DFT results

Task: estimate the r2SCAN result for a neutral Y vacancy in YCoGe in Pnma.
Answer: change of the net moment by a vacancy 0.61 μB

Task: estimate the r2SCAN+rVV10 result for a neutral missing Se atom in Cs2SiSe4 in C2/m, monoclinic.
Answer: change of the net moment by a vacancy 0.00 μB

Task: estimate the r2SCAN result for a neutral missing Mg atom in AuMgCa4 in F-43m, cubic.
Answer: change of the net moment by a vacancy 0.00 μB

Q: What does r2SCAN give for a neutral O vacancy in AgV4O10 in Cm?
A: The change of the net moment by a vacancy is 2 μB.

Task: estimate the r2SCAN+rVV10 result for a neutral La vacancy in La2BiTe in I41/amd.
Answer: change of the net moment by a vacancy 0.00 μB

Task: estimate the r2SCAN+U result for a neutral missing O atom in double perovskite MoNiBa2O6.
Answer: change of the net moment by a vacancy 2 μB

Q: What does r2SCAN give for a neutral missing Se atom in AlMg2CuSe4 in I-4, tetragonal?
A: The change of the net moment by a vacancy is 0.00 μB.

Task: estimate the r2SCAN result for a neutral missing Sc atom in pseudobrookite TiSc2O5.
Answer: change of the net moment by a vacancy 1 μB

Task: estimate the r2SCAN+U result for a neutral missing Mo atom in rutile MoO2 in P42/mnm, tetragonal.
Answer: change of the net moment by a vacancy -6 μB

Q: What does r2SCAN give for a neutral missing N atom in TaTi7N8 in Fm-3m, cubic?
A: The change of the net moment by a vacancy is 0.00 μB.

Q: What does r2SCAN give for a neutral missing Cd atom in ZnCd5O6 in P31m, trigonal?
A: The change of the net moment by a vacancy is 1.32 μB.

Task: estimate the r2SCAN result for a neutral missing N atom in Ti8ON3 in Cmmm, orthorhombic.
Answer: change of the net moment by a vacancy 0.00 μB

Q: What does r2SCAN give for a neutral missing C atom in CoScC2 in P4/nmm, tetragonal?
A: The change of the net moment by a vacancy is 0.00 μB.

Task: estimate the r2SCAN result for a neutral missing O atom in β-Er2Si2O7 (remark: 4f moments left out).
Answer: change of the net moment by a vacancy 0.00 μB

Q: What does r2SCAN give for a neutral missing Sr atom in AgMgSr in Pnma, orthorhombic?
A: The change of the net moment by a vacancy is 0.00 μB.

Q: What does r2SCAN give for a neutral missing Se atom in Bi4As2Se3 in P-3m1, trigonal?
A: The change of the net moment by a vacancy is 0.00 μB.

Q: What does HSE06 give for a neutral missing O atom in Ca2GeO4 in Pnma, orthorhombic?
A: The change of the net moment by a vacancy is 0.00 μB.

Task: estimate the r2SCAN result for a neutral missing La atom in Ga3Pt8La3 in C2/m, monoclinic.
Answer: change of the net moment by a vacancy 0.00 μB

Task: estimate the r2SCAN result for a neutral missing N atom in Sc5YN6 in C2/m, monoclinic.
Answer: change of the net moment by a vacancy 0.00 μB

Task: estimate the r2SCAN+rVV10 result for a neutral missing Se atom in V2ZrSe4 in C2/m, monoclinic.
Answer: change of the net moment by a vacancy 1.12 μB

Task: estimate the HSE06 result for a neutral missing O atom in Ti3La4O12 in R-3, rhombohedral.
Answer: change of the net moment by a vacancy 0.00 μB

Q: What does r2SCAN+rVV10 give for a neutral missing Zn atom in ZnAg2GeTeS3 in Cm, monoclinic?
A: The change of the net moment by a vacancy is 0.00 μB.

Q: What does r2SCAN give for a neutral O vacancy in Mg3HgO4 in Pmn21?
A: The change of the net moment by a vacancy is 0.00 μB.

Task: estimate the r2SCAN+rVV10 result for a neutral missing Mg atom in Mg3Sb2 in P-3m1, trigonal.
Answer: change of the net moment by a vacancy 0.00 μB

Q: What does r2SCAN give for a neutral missing Se atom in ZnErAsSe in P4/nmm, tetragonal (remark: 4f moments left out)?
A: The change of the net moment by a vacancy is 0.00 μB.

Q: What does r2SCAN give for a neutral missing S atom in Sc3Te2S2 in C2/m, monoclinic?
A: The change of the net moment by a vacancy is 0.00 μB.

Task: estimate the r2SCAN result for a neutral missing O atom in triclinic WCuO4 in P-1, triclinic.
Answer: change of the net moment by a vacancy 1.33 μB

Task: estimate the r2SCAN result for a neutral missing O atom in Ga6Ca5O14 in Cmc21, orthorhombic.
Answer: change of the net moment by a vacancy 0.00 μB

Q: What does r2SCAN+U give for a neutral O vacancy in MgFe2O4 in P4122?
A: The change of the net moment by a vacancy is 0.00 μB.

Q: What does r2SCAN+rVV10 give for a neutral missing Sb atom in YSbSe3 in Pnma, orthorhombic?
A: The change of the net moment by a vacancy is 0.00 μB.

Task: estimate the r2SCAN result for a neutral missing Nb atom in Nb2SrO4 in Pbcm, orthorhombic.
Answer: change of the net moment by a vacancy 1 μB

Q: What does r2SCAN give for a neutral Ge vacancy in Ca2Ge7O16 in P-4b2?
A: The change of the net moment by a vacancy is 0.00 μB.